DFT results

PBEsol on rescaled r2SCAN geometries gives an added fluorine atom in amorphous Ta₄N₅ (averaged over supercells, no ZPE correction) (remark: not checked against measurements; a most stable site has a host atom moved to another place, and a lower one may have been missed; a learned potential made the glass) a solution energy at the most stable site (per atom, from F2 gas) of -4.09 eV.
RPBE on rescaled r2SCAN geometries gives an extra H atom in amorphous WN (in one cell, at the most stable site, with nearby atoms N 1.03, N 2.38, N 2.49 Å away, without zero-point energy) (remark: not checked against measurements; a learned potential made the glass) a solution energy at the most stable site (per atom, from H2 gas) of -0.05 eV.
r2SCAN gives an added fluorine atom in amorphous Ti₃₅Al₁₅N₅₀ (in one cell, at the most stable site, with nearby atoms Al 1.82, Al 1.97, Ti 2.27 Å away, without zero-point energy) (remark: not checked against measurements; a learned potential made the glass) a solution energy at the most stable site (per atom, from F2 gas) of -5.35 eV.
RPBE on rescaled r2SCAN geometries predicts that an extra N atom in amorphous Ti42Si8N50 (in one cell, at the most stable site, with nearby atoms Si 1.84, Ti 2.00, Ti 2.03, Ti 2.12, Ti 2.20 Å away, without zero-point energy) (remark: not checked against measurements; a learned potential made the glass) has a solution energy at the most stable site (per atom, from N2 gas) of -1.78 eV.
PBEsol on rescaled r2SCAN geometries gives an extra O atom in amorphous WSi2 (in one cell, at the most stable site, with nearby atoms Si 1.76, Si 1.77, Si 1.77 Å away, without zero-point energy) (remark: not checked against measurements; a learned potential made the glass) a solution energy at the most stable site (per atom, from triplet O2 gas) of -3.35 eV.
r2SCAN predicts that an added nitrogen atom in amorphous WSi₂ (in one cell, at the most stable site, with nearby atoms Si 1.87, Si 1.87, Si 1.92, W 2.16, W 2.17 Å away, without zero-point energy) (remark: not checked against measurements; a learned potential made the glass) has a solution energy at the most stable site (per atom, from N2 gas) of -0.92 eV.
r2SCAN gives an added chlorine atom in amorphous Ta₂N (in one cell, at the most stable site, with nearby atoms Ta 2.40, Ta 2.63, Ta 2.81, Ta 2.83, Ta 2.87, Ta 2.89 Å away, without zero-point energy) (remark: not checked against measurements; a most stable site has a host atom moved to another place, and a lower one may have been missed; a learned potential made the glass) a solution energy at the most stable site (per atom, from Cl2 gas) of -0.77 eV.
RPBE on rescaled r2SCAN geometries gives an added fluorine atom in amorphous Ru₅₀Ta₅₀ (single-cell value, strongest binding site, Ta neighbor distances 2.12/2.17/2.21/2.23 Å, w/o ZPE) (remark: not checked against measurements; a learned potential made the glass) a solution energy at the most stable site (per atom, from F2 gas) of -1.36 eV.
r2SCAN gives an extra Cl atom in amorphous Ti37Al27C36 (in one cell, at the most stable site, with nearby atoms Ti 2.41, Al 2.43, Ti 2.56, Ti 2.67, Ti 3.06 Å away, without zero-point energy) (remark: not checked against measurements; a learned potential made the glass) a solution energy at the most stable site (per atom, from Cl2 gas) of -1.07 eV.
PBEsol on rescaled r2SCAN geometries gives an added hydrogen atom in amorphous TiSi (averaged over supercells, no ZPE correction) (remark: not checked against measurements; a learned potential made the glass) a solution energy at the most stable site (per atom, from H2 gas) of -0.65 eV.
RPBE on rescaled r2SCAN geometries predicts that an extra H atom in amorphous Ta36Si14N50 (in one cell, at the most stable site, with nearby atoms Ta 1.83, Ta 1.90, N 2.24 Å away, without zero-point energy) (remark: not checked against measurements; a learned potential made the glass) has a solution energy at the most stable site (per atom, from H2 gas) of -0.28 eV.
PBEsol on rescaled r2SCAN geometries gives an added hydrogen atom in amorphous Pd₇₈Cu₆Si₁₆ (averaged over supercells, no ZPE correction) (remark: the same calculation in r2SCAN missed its lab check on diffusion barriers; a lowest site has an imaginary mode, so a lower one may exist; a learned potential made the glass) a solution energy at the most stable site (per atom, from H2 gas) of -0.40 eV.
PBEsol on rescaled r2SCAN geometries predicts that an extra O atom in amorphous Ta4N5 (in one cell, at the most stable site, with nearby atoms Ta 1.96, Ta 2.12, Ta 2.14 Å away, without zero-point energy) (remark: not checked against measurements; a most stable site has a host atom moved to another place, and a lower one may have been missed; a learned potential made the glass) has a solution energy at the most stable site (per atom, from triplet O2 gas) of -4.32 eV.
RPBE on rescaled r2SCAN geometries predicts that an added oxygen atom in amorphous Ru₇₀Ta₃₀ (in one cell, at the most stable site, with nearby atoms Ta 2.06, Ta 2.07, Ta 2.13, Ru 2.14, Ru 2.23 Å away, without zero-point energy) (remark: not checked against measurements; a learned potential made the glass) has a solution energy at the most stable site (per atom, from triplet O2 gas) of -1.81 eV.
r2SCAN gives an added carbon atom in amorphous TiSi (in one cell, at the most stable site, with nearby atoms Si 1.84, Ti 2.04, Ti 2.09, Ti 2.19, Ti 2.20, Ti 2.32 Å away, without zero-point energy) (remark: not checked against measurements; a learned potential made the glass) a solution energy at the most stable site (per atom, from diamond) of -0.76 eV.
RPBE on rescaled r2SCAN geometries gives an added nitrogen atom in amorphous Ta₃₆Si₁₄N₅₀ (in one cell, at the most stable site, with nearby atoms Si 1.76, Ta 2.03, Ta 2.10, Ta 2.25 Å away, without zero-point energy) (remark: not checked against measurements; the glass itself settled at a site, which makes this unsure; a learned potential made the glass) a solution energy at the most stable site (per atom, from N2 gas) of -1.09 eV.